DFT results

bare Si(111), with adatoms and rest atoms (2×2), C atom (in C2H4O2; bonded to 2 O and C, and to Si of the surface) of reacted acetic acid (inserted into a surface Si-Si bond), coverage 0.65 per nm² by r²SCAN+rVV10 (remark: the real surface's full reconstruction is left out; other products may be lower) → shortest bond length C-O 1.38 Å, longest bond length C-O 1.46 Å, bond length C-C 1.51 Å, bond length C-Si (to the surface) 2.00 Å, height above the adsorbate-free surface's top heavy atom 0.8 Å